DFT results

reaction 2 AlH3(N(CH3)3)(g) + MoI4(g) → Mo(s) + 2 AlHI2(g) + 2 N(CH3)3(g) + 2 H2(g) by RPBE//rev-vdW-DF2 (remark: this method missed its lab check, putting depositions too far uphill) -> electronic reaction energy -2.17 eV, reaction free energy with each gas at 1 bar (200 °C) -4.23 eV, reaction free energy with each gas at 1 bar (300 °C) -4.62 eV, reaction free energy with each gas at 1 bar (400 °C) -5.01 eV
reaction Ir(CH2CHCH2)3(g) + 51/2 H2O2(g) → Ir(s) + 9 CO2(g) + 33 H2O(g) by optB88-vdW//rev-vdW-DF2 (remark: this method missed its lab check, putting depositions too far uphill) -> electronic reaction energy -80.42 eV, reaction free energy with each gas at 1 bar (200 °C) -90.90 eV, reaction free energy with each gas at 1 bar (300 °C) -92.98 eV, reaction free energy with each gas at 1 bar (400 °C) -95.00 eV
reaction Ni(dmap)2(g) + 2 SiH4(g) → NiSi2(s) + CH3N(CH3)CH2C(CH3)O(g) + CH3NCH2(g) + 3/2 C2H2(g) + 11/2 H2(g) + H2O(g), dmap: 1-dimethylamino-2-propoxide by optB88-vdW//rev-vdW-DF2 (remark: this method missed its lab check, putting depositions too far uphill) -> electronic reaction energy 4.36 eV, reaction free energy with each gas at 1 bar (200 °C) -1.47 eV, reaction free energy with each gas at 1 bar (300 °C) -2.51 eV, reaction free energy with each gas at 1 bar (400 °C) -3.57 eV
reaction Rh(C2H4)2(acac)(g) + 8 N2O(g) → Rh(s) + 2 C2H4(g) + 5 CO2(g) + 7/2 H2(g) + 8 N2(g), acac: acetylacetonate by optB88-vdW//rev-vdW-DF2 (remark: this method missed its lab check, putting depositions too far uphill) -> electronic reaction energy -17.83 eV, reaction free energy with each gas at 1 bar (200 °C) -25.30 eV, reaction free energy with each gas at 1 bar (300 °C) -26.62 eV, reaction free energy with each gas at 1 bar (400 °C) -27.95 eV
the reaction 2 Ni(iPr-dad)2(g) + 2 SiHCl3(g) → Ni2Si(s) + 2 iPr-dad(g) + SiCl4(g) + 2 CH3CHCH2(g) + 2 CH2CCH2(g) + 4 HCN(g) + 4 H2(g) + 2 HCl(g), iPr-dad: 1,4-diisopropyl-1,4-diazabutadiene by r2SCAN+rVV10//rev-vdW-DF2 (remark: this method missed its lab check, putting depositions too far uphill) -> electronic reaction energy 14.09 eV, reaction free energy with each gas at 1 bar (200 °C) 2.43 eV, reaction free energy with each gas at 1 bar (300 °C) 0.35 eV, reaction free energy with each gas at 1 bar (400 °C) -1.73 eV
reaction 5 Al(C2H5)3(g) + TiI4(g) → TiAl(s) + 4 Al(C2H5)2I(g) + 7 C2H2(g) + 21/2 H2(g) by rev-vdW-DF2 (remark: this method missed its lab check, putting depositions too far uphill) -> electronic reaction energy 20.48 eV, reaction free energy with each gas at 1 bar (200 °C) 8.25 eV, reaction free energy with each gas at 1 bar (300 °C) 6.22 eV, reaction free energy with each gas at 1 bar (400 °C) 4.17 eV
the reaction 13 NiSi(s) + Ni(CO)4(g) → 7 Ni2Si(s) + 2 SiO2(s) + 4 SiC(s) by r2SCAN+rVV10//rev-vdW-DF2 (remark: this method missed its lab check, putting depositions too far uphill) -> electronic reaction energy -14.28 eV, reaction free energy with each gas at 1 bar (200 °C) -12.54 eV, reaction free energy with each gas at 1 bar (300 °C) -12.20 eV, reaction free energy with each gas at 1 bar (400 °C) -11.85 eV
reaction Nb(CH3)3Cl2(g) + 3 SiH3CH3(g) → NbSi2(s) + SiCl2(g) + 3/2 H2(g) + 6 CH4(g) by rev-vdW-DF2 (remark: this method missed its lab check, putting depositions too far uphill) -> electronic reaction energy -4.23 eV, reaction free energy with each gas at 1 bar (200 °C) -6.14 eV, reaction free energy with each gas at 1 bar (300 °C) -6.58 eV, reaction free energy with each gas at 1 bar (400 °C) -7.01 eV